Relaxed structures from a DFT study of these cases:
- N on Si's site with added H near the interface of Si3N4 on Si(001)
- N on Si's site near the interface of Si3N4 on Si(001)

They can include metastable forms and reference structures, such as a clean host or a free molecule. Learned potentials proposed many of the starting structures, and made any amorphous part.

A periodic cell (H18N73Si162, net moment 1 μB), relaxed in r2SCAN:
253
Lattice="11.5491 0 0 0 11.5491 0 0.5542 0.4135 28.1478" pbc="T T T"
H 7.195 2.588 0.02
Si 6.566 8.964 0.049
N 6.865 3.559 0.071
N 11.409 5.043 0.097
N 6.563 10.653 0.132
H 0.12 6.006 0.279
N 4.048 3.969 0.48
N 4.164 0.235 0.579
Si 9.716 0.476 0.8
Si 9.924 4.581 0.982
Si 9.719 8.486 0.977
Si 2.488 3.486 1.154
Si 2.553 11.539 1.244
Si 5.641 3.837 1.254
Si 2.818 7.754 1.339
Si 5.652 11.433 1.423
Si 5.213 7.862 1.559
Si 9.96 2.395 2.216
Si 2.131 5.699 2.364
Si 9.766 6.416 2.384
Si 9.631 10.227 2.488
Si 5.986 1.938 2.601
Si 5.881 5.866 2.576
Si 2.163 9.665 2.588
Si 2.271 1.831 2.709
Si 5.72 9.698 2.95
Si 8.036 2.192 3.743
Si 0.183 6.095 3.705
Si 0.2 2.196 3.773
Si 7.894 6.117 3.828
Si 0.098 9.923 3.775
Si 3.94 5.845 3.949
Si 7.832 9.878 3.972
Si 4.136 1.958 4.079
Si 3.837 9.77 4.234
Si 0.179 4.15 5.106
Si 7.927 4.117 5.127
Si 0.167 7.961 5.148
Si 0.161 0.284 5.177
Si 7.891 0.29 5.249
Si 4.044 3.965 5.313
Si 7.901 7.965 5.331
Si 3.9 7.788 5.418
Si 3.998 0.14 5.52
Si 9.826 4.117 6.515
Si 9.827 0.232 6.604
Si 2.058 4.088 6.56
Si 6.017 4.055 6.572
Si 5.931 7.874 6.629
Si 6.008 0.197 6.705
Si 1.989 0.259 6.686
Si 1.925 7.964 6.725
Si 9.899 7.972 6.663
Si 9.809 2.206 7.902
Si 2.028 2.209 7.973
Si 5.971 2.165 7.986
Si 2.044 5.976 7.969
Si 5.966 5.952 7.972
Si 9.822 5.992 7.952
Si 5.967 9.771 8.007
Si 1.732 9.936 8.101
Si 10.107 9.931 8.079
N 11.69 10.232 8.98
Si 11.677 2.113 9.328
Si 3.994 2.16 9.289
Si 7.911 2.158 9.311
Si 11.713 5.878 9.345
Si 4.002 5.966 9.292
Si 7.891 5.959 9.319
Si 3.891 9.79 9.308
Si 7.991 9.758 9.343
Si 11.692 11.503 10.297
Si 4.01 0.183 10.588
Si 7.88 0.185 10.598
Si 11.713 4.004 10.749
Si 3.992 4.068 10.678
Si 7.881 4.066 10.713
Si 7.889 7.827 10.742
Si 3.996 7.852 10.701
Si 11.738 7.603 10.896
Si 2.022 11.638 11.821
Si 9.857 11.561 11.837
Si 5.94 0.208 11.914
Si 5.912 4.073 12.037
Si 2.106 4.034 12.094
Si 9.797 4.027 12.09
Si 9.781 7.718 12.144
Si 5.917 7.827 12.086
Si 2.141 7.761 12.166
Si 9.849 1.965 13.184
Si 2.103 2.006 13.27
Si 5.885 2.105 13.299
Si 9.8 9.72 13.331
Si 2.061 9.817 13.306
Si 5.972 9.857 13.272
Si 2.151 5.863 13.629
Si 5.88 5.899 13.551
Si 9.792 5.854 13.618
Si 7.883 1.957 14.475
Si 11.726 1.981 14.569
Si 4.034 9.998 14.557
Si 3.999 2.134 14.74
Si 7.866 9.711 14.661
Si 11.704 9.748 14.702
Si 7.8 5.8 14.928
Si 11.762 5.889 14.995
Si 4.035 5.884 15.124
Si 7.853 11.687 15.911
Si 7.88 3.68 16.045
Si 4.113 8.194 15.961
Si 11.642 11.694 16.011
Si 4.01 0.251 16.117
Si 11.723 3.749 16.082
Si 7.774 7.835 16.136
Si 11.837 7.952 16.242
Si 3.995 3.753 16.543
H 9.609 9.764 17.126
Si 9.684 0.649 17.276
Si 9.804 3.119 17.272
Si 9.738 8.276 17.306
Si 5.907 8.503 17.45
Si 2.357 8.659 17.392
Si 6.031 11.672 17.378
Si 1.989 11.764 17.395
Si 6.182 3.169 17.623
Si 1.813 3.282 17.723
N 6.073 10.104 18.169
N 2.109 10.226 18.258
N 6.29 1.514 18.452
N 1.628 1.617 18.477
N 2.772 7.418 18.547
N 5.66 7.352 18.729
H 6.377 6.633 18.776
N 9.815 3.972 18.859
N 6.66 4.303 18.918
N 1.347 4.504 18.93
H 11.587 7.165 18.904
H 6.803 10.066 18.892
N 4.026 5.082 19.424
Si 4.183 6.816 19.401
N 11.132 9.874 19.443
Si 9.929 11.14 19.4
Si 1.359 7.317 19.543
Si 9.821 8.699 19.613
Si 8.236 4.047 19.657
Si 11.34 4.23 19.748
Si 1.247 10.132 19.793
Si 0.786 1.35 20.048
N 8.747 10.064 20.12
N 10.672 0.855 20.224
Si 6.426 1.665 20.211
Si 5.38 4.282 20.167
Si 2.481 4.875 20.256
H 10.052 1.638 20.404
N 7.834 2.604 20.607
N 1.637 8.716 20.553
N 5.114 2.687 20.686
N 0.514 2.91 20.654
N 1.755 6.314 20.817
N 1.597 11.52 20.808
H 4.011 10.236 20.876
N 9.301 7.75 20.987
N 8.403 5.035 21.07
H 6.131 8.65 21.051
N 4.165 7.159 21.178
N 10.96 5.055 21.257
N 6.003 0.552 21.507
Si 2.588 7.709 21.532
N 5.794 5.086 21.645
H 6.532 5.777 21.582
Si 8.356 9.208 21.601
Si 9.603 6.138 21.675
N 6.629 9.209 21.743
N 3.105 4.361 21.807
N 3.997 10.387 21.887
Si 11.258 3.478 22.039
Si 8.307 3.579 21.985
Si 4.894 1.789 22.151
Si 4.302 5.689 22.203
Si 2.662 11.466 22.229
Si 5.709 10.565 22.295
N 3.179 1.568 22.361
N 9.793 2.769 22.377
H 11.603 8.764 22.491
Si 2.515 3.1 22.835
H 11.036 11.566 22.804
N 11.317 7.969 23.051
N 2.423 8.075 23.117
N 0.83 3.04 23.217
N 8.975 9.536 23.231
N 9.299 6.408 23.414
N 8 3.806 23.7
N 5.449 2.033 23.812
Si 9.826 8.08 23.831
N 2.107 10.838 23.808
N 10.902 11.524 23.814
N 8.231 0.942 23.856
Si 9.114 2.413 23.901
N 4.234 5.938 23.908
Si 1.114 7.428 23.936
N 6.06 10.821 24.005
N 1.368 5.785 24.088
H 4.449 7.926 24.241
Si 9.238 11.08 24.179
Si 2.677 9.246 24.319
Si 6.596 0.881 24.442
N 3.091 3.526 24.374
H 0.606 5.27 24.52
Si 8.396 5.323 24.476
Si 2.837 5.201 24.742
N 4.31 8.823 24.697
Si 11.991 2.749 24.842
Si 0.811 11.544 24.776
N 7.052 6.304 24.884
Si 5.505 5.641 25.017
N 10.284 2.516 25.072
Si 4.478 2.797 25.069
N 1.412 8.433 25.33
Si 5.565 9.773 25.292
N 1.302 1.492 25.537
N 10.104 8.398 25.557
N 5.249 4.141 25.795
N 11.95 4.09 25.907
N 8.82 10.842 25.858
N 9.108 4.88 26.016
N 6.584 1.01 26.187
N 11.903 10.718 26.15
N 3.934 1.736 26.317
Si 10.308 3.725 26.255
N 6.989 8.847 26.286
Si 11.672 9.04 26.267
Si 6.775 7.083 26.442
Si 8.827 9.23 26.357
N 2.823 5.342 26.483
N 4.756 10.583 26.528
N 5.199 6.526 26.564
Si 2.316 1.728 26.944
Si 8.009 0.398 27.033
Si 5.045 0.638 27.005
H 4.042 10.043 26.999
Si 4.452 5.071 27.073
Si 1.422 4.586 27.161
H 10.269 3.267 27.641
Si 8.588 5.097 27.687
N 7.793 6.596 27.692
Si 12.005 11.087 27.828
N 9.04 1.343 27.898
N 2.07 3.197 27.944
N 11.608 9.258 28.035
N 2.044 11.897 28.001
H 8.385 7.327 28.077
H 2.988 8.351 28.057
N 8.847 9.013 28.068

A periodic cell (H18N73Si162, charge +1), relaxed in r2SCAN:
253
Lattice="11.5491 0 0 0 11.5491 0 0.5542 0.4135 28.1478" pbc="T T T"
H 7.2 2.586 0.021
Si 6.566 8.964 0.042
N 6.868 3.557 0.075
N 11.413 5.042 0.103
N 6.564 10.653 0.133
H 0.109 6.012 0.262
N 4.049 3.966 0.481
N 4.164 0.236 0.58
Si 9.718 0.476 0.794
Si 9.925 4.581 0.979
Si 9.719 8.488 0.972
Si 2.49 3.482 1.151
Si 2.554 11.537 1.24
Si 5.642 3.833 1.253
Si 2.819 7.749 1.333
Si 5.651 11.431 1.42
Si 5.213 7.862 1.555
Si 9.961 2.393 2.212
Si 2.13 5.695 2.356
Si 9.766 6.417 2.38
Si 9.63 10.228 2.486
Si 5.987 1.932 2.603
Si 5.88 5.865 2.57
Si 2.163 9.66 2.583
Si 2.27 1.826 2.707
Si 5.718 9.696 2.95
Si 8.04 2.183 3.741
Si 0.183 6.093 3.696
Si 0.199 2.19 3.77
Si 7.894 6.115 3.821
Si 0.097 9.92 3.77
Si 3.939 5.841 3.94
Si 7.832 9.876 3.968
Si 4.133 1.949 4.079
Si 3.833 9.767 4.23
Si 0.179 4.148 5.096
Si 7.923 4.113 5.116
Si 0.167 7.958 5.14
Si 0.16 0.278 5.175
Si 7.897 0.283 5.253
Si 4.046 3.961 5.302
Si 7.898 7.962 5.323
Si 3.901 7.782 5.41
Si 3.991 0.132 5.525
Si 2.059 4.078 6.544
Si 9.824 4.107 6.5
Si 9.836 0.221 6.615
Si 6.017 4.049 6.563
Si 5.93 7.873 6.622
Si 1.979 0.247 6.694
Si 6.008 0.195 6.701
Si 1.924 7.96 6.714
Si 9.898 7.971 6.652
Si 9.805 2.206 7.897
Si 2.068 5.968 7.948
Si 9.793 5.987 7.929
Si 2.033 2.207 7.966
Si 5.971 2.163 7.981
Si 5.964 5.947 7.958
Si 5.967 9.769 7.998
Si 1.735 9.92 8.115
Si 10.107 9.912 8.096
N 11.694 10.166 9.052
Si 11.679 2.126 9.313
Si 3.996 2.158 9.285
Si 7.909 2.156 9.307
Si 11.708 5.878 9.285
Si 4.007 5.959 9.288
Si 7.881 5.951 9.314
Si 3.898 9.794 9.303
Si 7.983 9.761 9.342
Si 11.695 11.504 10.319
Si 4.013 0.184 10.586
Si 7.876 0.187 10.596
Si 3.996 4.064 10.674
Si 7.874 4.062 10.709
Si 7.866 7.824 10.723
Si 4.005 7.852 10.681
Si 11.714 4.015 10.781
Si 11.73 7.429 10.986
Si 2.03 11.647 11.823
Si 9.849 11.572 11.837
Si 5.94 0.214 11.913
Si 5.91 4.074 12.038
Si 2.118 4.033 12.1
Si 9.784 4.029 12.093
Si 9.743 7.737 12.148
Si 5.911 7.832 12.088
Si 2.17 7.778 12.171
Si 9.848 1.967 13.191
Si 2.106 2.006 13.278
Si 5.883 2.108 13.3
Si 9.806 9.74 13.341
Si 2.052 9.834 13.316
Si 5.971 9.864 13.268
Si 5.876 5.903 13.546
Si 9.802 5.843 13.627
Si 2.143 5.852 13.638
Si 7.88 1.965 14.476
Si 11.727 1.986 14.571
Si 4.037 10.003 14.556
Si 4.001 2.14 14.743
Si 7.862 9.718 14.66
Si 11.703 9.752 14.714
Si 7.792 5.818 14.926
Si 11.762 5.895 15.011
Si 4.04 5.898 15.128
Si 7.856 11.695 15.91
Si 7.888 3.691 16.04
Si 4.112 8.205 15.966
Si 11.64 11.703 16.016
Si 4.009 0.256 16.117
Si 11.725 3.749 16.085
Si 7.775 7.848 16.139
Si 11.836 7.959 16.253
Si 3.991 3.76 16.543
H 9.612 9.77 17.116
Si 9.683 0.655 17.281
Si 9.805 3.126 17.275
Si 9.738 8.284 17.312
Si 2.359 8.667 17.399
Si 6.033 11.679 17.377
Si 1.991 11.77 17.399
Si 5.907 8.512 17.454
Si 6.186 3.18 17.624
Si 1.814 3.286 17.73
N 6.075 10.113 18.167
N 2.107 10.232 18.257
N 6.29 1.526 18.443
N 1.629 1.623 18.476
N 2.771 7.42 18.543
N 5.656 7.357 18.724
H 6.384 6.65 18.79
N 9.816 3.979 18.856
N 6.661 4.31 18.915
N 1.347 4.509 18.927
H 11.588 7.167 18.901
H 6.795 10.076 18.9
N 4.026 5.084 19.419
Si 4.182 6.818 19.402
N 11.132 9.878 19.439
Si 9.928 11.144 19.407
Si 1.358 7.319 19.544
Si 9.82 8.705 19.619
Si 8.237 4.053 19.658
Si 11.34 4.235 19.751
Si 1.246 10.136 19.797
Si 0.788 1.355 20.052
N 8.747 10.069 20.122
N 10.673 0.863 20.219
Si 6.428 1.67 20.212
Si 5.38 4.285 20.168
Si 2.482 4.877 20.258
H 10.052 1.643 20.412
N 1.639 8.719 20.549
N 7.835 2.609 20.603
N 5.114 2.69 20.682
N 0.516 2.916 20.654
N 1.756 6.316 20.815
N 1.597 11.524 20.807
H 4.013 10.247 20.873
N 9.299 7.753 20.986
N 8.404 5.039 21.069
H 6.126 8.643 21.06
N 4.166 7.161 21.175
N 10.96 5.059 21.257
N 6.004 0.554 21.503
Si 2.589 7.713 21.532
N 5.795 5.09 21.643
H 6.535 5.779 21.583
Si 8.353 9.209 21.606
Si 9.604 6.142 21.677
N 6.628 9.211 21.743
N 3.108 4.363 21.806
N 3.998 10.391 21.884
Si 11.259 3.481 22.041
Si 8.308 3.582 21.985
Si 4.895 1.791 22.15
Si 4.303 5.691 22.205
Si 2.663 11.469 22.232
Si 5.709 10.567 22.295
N 3.18 1.571 22.358
N 9.793 2.77 22.374
H 11.604 8.775 22.503
Si 2.516 3.103 22.836
H 11.037 11.567 22.803
N 11.317 7.97 23.049
N 2.423 8.077 23.116
N 0.831 3.042 23.216
N 8.976 9.538 23.232
N 9.3 6.411 23.414
N 8.001 3.808 23.698
N 5.45 2.035 23.81
Si 9.828 8.081 23.832
N 2.107 10.84 23.808
N 10.902 11.525 23.813
N 8.231 0.944 23.855
Si 9.114 2.414 23.9
N 4.234 5.941 23.908
Si 1.114 7.429 23.934
N 6.06 10.824 24.004
N 1.369 5.786 24.087
H 4.45 7.928 24.241
Si 9.238 11.082 24.179
Si 2.678 9.247 24.319
Si 6.596 0.883 24.441
N 3.092 3.528 24.374
H 0.607 5.273 24.52
Si 8.396 5.325 24.476
Si 2.838 5.203 24.742
N 4.311 8.825 24.697
Si 11.992 2.751 24.842
Si 0.811 11.545 24.776
N 7.053 6.307 24.884
Si 5.506 5.643 25.018
N 10.284 2.518 25.071
Si 4.479 2.799 25.068
N 1.413 8.434 25.329
Si 5.564 9.775 25.291
N 1.302 1.493 25.536
N 10.105 8.399 25.557
N 5.251 4.142 25.796
N 11.95 4.091 25.907
N 8.821 10.844 25.859
N 9.107 4.882 26.016
N 11.903 10.718 26.149
N 6.584 1.011 26.186
N 3.935 1.738 26.317
Si 10.308 3.727 26.253
N 6.99 8.849 26.288
Si 11.673 9.04 26.265
Si 6.776 7.084 26.442
Si 8.829 9.232 26.356
N 2.824 5.341 26.485
N 4.757 10.584 26.529
N 5.2 6.526 26.566
Si 2.316 1.729 26.942
Si 8.009 0.399 27.031
Si 5.045 0.64 27.002
H 4.036 10.047 26.993
Si 4.453 5.071 27.073
Si 1.423 4.587 27.161
H 10.27 3.27 27.641
Si 8.586 5.098 27.686
N 7.791 6.596 27.696
Si 12.007 11.086 27.826
N 9.038 1.344 27.901
N 2.07 3.197 27.945
N 11.61 9.258 28.035
N 2.044 11.897 28.001
H 8.387 7.327 28.075
H 2.988 8.346 28.052
N 8.848 9.013 28.068

A periodic cell (H18N73Si162, charge +1), relaxed in r2SCAN:
253
Lattice="11.5491 0 0 0 11.5491 0 0.5542 0.4135 28.1478" pbc="T T T"
H 7.193 2.56 0.032
Si 6.557 8.947 0.038
N 6.856 3.53 0.091
N 11.404 5.026 0.105
N 6.555 10.637 0.136
H 0.092 5.999 0.259
N 4.029 3.934 0.479
N 4.149 0.224 0.576
Si 9.709 0.462 0.793
Si 9.92 4.559 0.983
Si 9.713 8.473 0.968
Si 2.469 3.459 1.152
Si 2.541 11.518 1.236
Si 5.615 3.801 1.254
Si 2.8 7.721 1.331
Si 5.632 11.409 1.416
Si 5.196 7.836 1.547
Si 9.955 2.367 2.223
Si 2.113 5.666 2.358
Si 9.762 6.396 2.383
Si 9.621 10.211 2.481
Si 5.95 1.899 2.624
Si 5.844 5.827 2.557
Si 2.149 9.636 2.576
Si 2.249 1.8 2.71
Si 5.683 9.674 2.938
Si 8.019 2.176 3.728
Si 0.175 6.059 3.712
Si 0.188 2.146 3.799
Si 7.866 6.043 3.779
Si 0.084 9.885 3.766
Si 3.916 5.799 3.944
Si 7.804 9.851 3.934
Si 4.088 1.904 4.111
Si 3.811 9.736 4.236
Si 0.177 4.11 5.116
Si 7.922 4.08 5.138
Si 0.164 7.938 5.148
Si 0.155 0.214 5.203
Si 7.819 0.262 5.211
Si 7.795 7.903 5.234
Si 4.028 3.926 5.319
Si 3.862 7.746 5.401
Si 3.906 11.627 5.57
Si 9.833 4.059 6.529
Si 9.796 7.816 6.523
Si 9.781 0.23 6.567
Si 2.05 4.029 6.573
Si 6.007 4.032 6.569
Si 5.889 7.838 6.611
Si 5.959 0.194 6.691
Si 1.92 7.913 6.747
Si 1.908 0.14 6.819
Si 9.492 9.778 7.737
Si 9.814 2.155 7.938
Si 2.032 2.156 7.994
Si 5.964 2.151 7.99
Si 2.051 5.925 7.963
Si 5.959 5.93 7.968
Si 9.815 5.948 7.955
Si 5.9 9.762 7.952
Si 1.819 9.77 8.297
Si 4.002 2.15 9.306
Si 7.905 2.151 9.316
Si 7.885 5.948 9.311
Si 4.006 5.963 9.296
Si 11.729 6.041 9.336
Si 3.97 9.776 9.342
Si 11.701 2.031 9.356
Si 7.82 9.742 9.365
N 0.521 9.751 9.616
Si 0.269 11.389 10.5
Si 4.051 0.186 10.614
Si 7.913 0.19 10.604
Si 0.297 8.141 10.578
Si 4.005 4.071 10.681
Si 7.89 4.066 10.715
Si 11.724 4.067 10.719
Si 4.053 7.848 10.715
Si 7.9 7.813 10.737
Si 5.982 0.222 11.935
Si 9.88 11.58 11.877
Si 2.119 11.721 11.938
Si 5.925 4.084 12.039
Si 9.896 7.876 11.999
Si 2.111 4.082 12.084
Si 9.823 4.066 12.069
Si 5.955 7.83 12.109
Si 2.138 7.873 12.094
Si 9.879 2.013 13.183
Si 2.149 2.094 13.321
Si 5.916 2.127 13.311
Si 2.114 9.86 13.349
Si 6.004 9.869 13.285
Si 9.811 9.757 13.362
Si 9.871 5.959 13.51
Si 2.143 5.947 13.568
Si 5.91 5.912 13.553
Si 7.917 1.994 14.478
Si 11.75 2.013 14.579
Si 4.08 10.022 14.586
Si 7.884 9.731 14.685
Si 11.732 9.778 14.711
Si 4.04 2.181 14.767
Si 7.868 5.861 14.87
Si 11.784 5.934 14.968
Si 4.041 5.934 15.091
Si 7.878 11.722 15.91
Si 7.922 3.737 16.026
Si 4.14 8.216 15.976
Si 11.66 11.724 16.017
Si 4.033 0.285 16.126
Si 11.737 3.792 16.074
Si 7.796 7.854 16.143
Si 11.857 7.978 16.242
Si 4.012 3.803 16.546
H 9.627 9.785 17.126
Si 9.704 0.679 17.282
Si 9.825 3.153 17.272
Si 9.759 8.298 17.309
Si 2.376 8.681 17.396
Si 6.055 11.705 17.374
Si 2.009 11.788 17.398
Si 5.929 8.524 17.463
Si 6.207 3.219 17.615
Si 1.826 3.31 17.722
N 6.108 10.133 18.16
N 2.123 10.247 18.256
N 6.309 1.555 18.438
N 1.642 1.644 18.473
N 2.788 7.435 18.547
N 5.674 7.383 18.748
H 6.412 6.69 18.838
N 9.827 3.998 18.86
N 6.675 4.333 18.921
N 1.356 4.525 18.929
H 11.602 7.181 18.895
H 6.832 10.099 18.889
N 4.038 5.1 19.426
Si 4.197 6.835 19.409
N 11.144 9.888 19.44
Si 9.941 11.154 19.403
Si 1.371 7.332 19.539
Si 9.834 8.712 19.618
Si 8.248 4.067 19.66
Si 11.351 4.25 19.753
Si 1.258 10.148 19.792
Si 0.798 1.369 20.046
N 8.761 10.077 20.122
N 10.684 0.873 20.22
Si 6.436 1.686 20.205
Si 5.392 4.3 20.17
Si 2.491 4.89 20.257
H 10.062 1.655 20.396
N 1.649 8.731 20.549
N 7.843 2.62 20.603
N 5.122 2.703 20.682
N 0.523 2.928 20.653
N 1.762 6.328 20.814
N 1.605 11.536 20.803
H 4.011 10.245 20.874
N 9.308 7.76 20.988
H 6.139 8.664 21.036
N 8.41 5.048 21.076
N 4.172 7.169 21.186
N 10.967 5.067 21.265
N 6.008 0.562 21.497
Si 2.594 7.721 21.532
H 6.536 5.79 21.597
Si 8.36 9.216 21.6
N 5.8 5.097 21.653
Si 9.61 6.148 21.681
N 6.634 9.219 21.734
N 3.109 4.371 21.808
N 4.001 10.395 21.884
Si 11.261 3.485 22.039
Si 8.311 3.589 21.986
Si 4.899 1.798 22.144
Si 4.305 5.697 22.209
Si 2.666 11.475 22.227
Si 5.714 10.573 22.286
N 3.184 1.576 22.356
N 9.795 2.775 22.378
H 11.599 8.762 22.489
Si 2.516 3.106 22.831
H 11.029 11.567 22.801
N 11.313 7.968 23.051
N 2.42 8.077 23.117
N 0.831 3.039 23.215
N 8.972 9.536 23.235
N 9.296 6.41 23.421
N 7.999 3.806 23.7
N 5.449 2.032 23.811
Si 9.823 8.079 23.831
N 2.106 10.841 23.806
N 10.897 11.522 23.812
N 8.229 0.941 23.859
Si 9.111 2.412 23.898
N 4.231 5.939 23.915
Si 1.112 7.427 23.933
N 6.059 10.821 24.001
N 1.366 5.785 24.088
H 4.444 7.923 24.237
Si 9.234 11.078 24.18
Si 2.675 9.247 24.316
Si 6.593 0.88 24.441
N 3.088 3.525 24.374
H 0.601 5.27 24.514
Si 8.393 5.32 24.48
Si 2.833 5.199 24.743
N 4.307 8.819 24.697
Si 11.987 2.746 24.838
Si 0.806 11.54 24.771
N 7.048 6.298 24.894
Si 5.5 5.634 25.023
N 10.28 2.51 25.072
Si 4.473 2.792 25.065
N 1.411 8.431 25.328
Si 5.56 9.77 25.284
N 1.293 1.487 25.536
N 10.101 8.392 25.559
N 5.246 4.131 25.799
N 11.943 4.087 25.904
N 8.814 10.835 25.862
N 9.096 4.868 26.027
N 11.893 10.712 26.146
N 6.577 1.002 26.189
N 3.925 1.73 26.315
Si 10.303 3.717 26.255
N 6.986 8.836 26.292
Si 11.667 9.034 26.26
Si 8.824 9.222 26.356
N 2.816 5.33 26.488
Si 6.77 7.07 26.451
N 4.755 10.574 26.527
N 5.194 6.512 26.578
Si 2.306 1.718 26.938
Si 5.035 0.632 26.998
H 4.029 10.037 26.982
Si 7.999 11.936 27.033
Si 4.443 5.054 27.074
Si 1.414 4.575 27.159
H 10.272 3.257 27.643
Si 8.571 5.076 27.696
N 7.78 6.577 27.71
Si 11.997 11.075 27.821
N 9.025 1.333 27.907
N 2.052 3.181 27.946
N 11.602 9.249 28.032
N 2.033 11.885 27.997
H 8.384 7.305 28.081
H 2.966 8.312 28.05
N 8.841 8.997 28.069
